Calculated properties

Task: estimate the r²SCAN with HSE06 band edges result for Mn on Cu's site in La2Cu2O2TeS (space group P4mm).
Answer: spectral width of the emission at T = 300 K (h⁺ capture, initial q = 0) 0.31 eV

Q: What does r²SCAN with HSE06 band edges give for an O-site vacancy (VO) in CdHgO2 (space group C2/m) (remark: further charges may be stable; The perfect crystal gains by a distortion that a defect or a carrier set off in another calculation, so it is probably unstable at 0 K, and these numbers are for the undistorted form)?
A: The FWHM at 300 K of the luminescence from electron capture by a centre of charge +1 is 0.30 eV.

Q: What does r²SCAN with HSE06 band edges give for the F self-interstitial (F_i) in FMg2N (space group I4_1/amd)?
A: The FWHM at 300 K of the luminescence from electron capture by a centre of charge 0 is 0.67 eV.

Task: estimate the r²SCAN with HSE06 band edges result for an O-site vacancy (VO) in pseudowollastonite-type BaGeO3 (8f lattice site located at 0.22, 0.41, 0.39) (remark: further charges may be stable).
Answer: FWHM at 300 K of the luminescence from electron capture by a centre of charge +1 0.71 eV

Task: estimate the r²SCAN with HSE06 band edges result for an Ag-site vacancy (VAg) in AgInO8W2 (space group P2/c) (remark: further charges may be stable).
Answer: FWHM at 300 K of the luminescence from electron capture by a centre of charge 0 0.48 eV

Task: estimate the r²SCAN+rVV10 with HSE06 band edges result for F incorporated on the Se sublattice (FSe) in InSe3 (space group P1) (1a position with (x, y, z) = (0.56, 0.9, 0.86)).
Answer: spectral width of the emission at T = 300 K (h⁺ capture, initial q = 0) 0.35 eV

Task: estimate the r²SCAN+rVV10 with HSE06 band edges result for F incorporated on the S sublattice (FS) in Cd4MgS5 (space group R3m) (3a position with (x, y, z) = (0, 0, 0.35)).
Answer: spectral width of the emission at T = 300 K (h⁺ capture, initial q = -1) 0.49 eV

Q: What does r²SCAN with HSE06 band edges give for Sm on Zn's site in ZnWO4 (space group P2/c) (remark: further charges may be stable)?
A: The spectral width of the emission at T = 300 K (h⁺ capture, initial q = 0) is 0.58 eV.